Within WC, intermetallic SrPdGa3 in Cmcm (+3% strain along the [100] axis, no transverse cell relaxation) is found to have a mean density of states in a window of roughly ±0.2 eV centred on EF of 0.313 states/eV per atom.

alpha-Ti in P63/mmc was studied in PBE, where its mean density of states in a window of roughly ±0.2 eV centred on EF equals 1.082 states/eV per atom.

Within PBEsol, ordered Sn0.5Ge0.25Si0.25 in Pmm2 (under biaxial strain of +0.75% in the (100) plane) is found to have a mean density of states in a window of roughly ±0.2 eV centred on EF of 0.075 states/eV per atom, a strain energy per atom of 1.040 meV/atom and a mean in-plane stress (negative in compression) of 0.857 GPa.

N1 Si1 Ti1 Zr1 in R3m was studied in WC, where its mean density of states in a window of roughly ±0.2 eV centred on EF equals 0.541 states/eV per atom and its mean Fermi velocity ⟨vF⟩ equals 4.680 10⁵ m/s.

Within rev-vdW-DF2, MoSbBr in P-6m2 is found to have a mean density of states in a window of roughly ±0.2 eV centred on EF of 1.080 states/eV per atom.

Within PBEsol, intermetallic PtTl4 in Im-3m (at p = 2 GPa) is found to have a mean density of states in a window of roughly ±0.2 eV centred on EF of 0.576 states/eV per atom.

Within PW91, W2CoAl5 in P4/mmm (+1.5% uniaxial strain along [100]) is found to have a mean density of states in a window of roughly ±0.2 eV centred on EF of 0.417 states/eV per atom, a spin polarization P close to the Fermi level of -53.27 %, a maximum local spin moment of 1.246 μB, a strain energy per atom of 1.524 meV/atom and a uniaxial stress σ (positive in tension) of 2.228 GPa.

Within PBE, silver bromide (Ag2Br3) in R-3c is found to have a mean density of states in a window of roughly ±0.2 eV centred on EF of 1.113 states/eV per atom.

Within rev-vdW-DF2, intermetallic Pt4Pd in R-3m (+1.6% biaxial strain in (0001), no Poisson relaxation) is found to have a mean density of states in a window of roughly ±0.2 eV centred on EF of 1.957 states/eV per atom.

intermetallic GdZnTl in P63/mmc was studied in PBEsol (remark: doubtful), where its mean density of states in a window of roughly ±0.2 eV centred on EF equals 0.558 states/eV per atom and its spin polarization P close to the Fermi level equals -31.17 %.

B1 ScP was studied in PBE, where its mean density of states in a window of roughly ±0.2 eV centred on EF equals 0.129 states/eV per atom, its isotropically averaged Drude plasma energy equals 3.190 eV and its (ρλ)_avg over directions equals 36.16 10⁻¹⁶ Ω m².

intermetallic Mn2ZnAl in P4/mmm (uniaxially strained by -1.6% along [001]) was studied in PBEsol, where its mean density of states in a window of roughly ±0.2 eV centred on EF equals 0.689 states/eV per atom, its mean Fermi velocity ⟨vF⟩ equals 3.617 10⁵ m/s, its spin polarization P close to the Fermi level equals -48.35 %, its maximum local spin moment equals 2.434 μB, its strain energy per atom equals 1.227 meV/atom and its uniaxial stress σ (positive in tension) equals -1.317 GPa.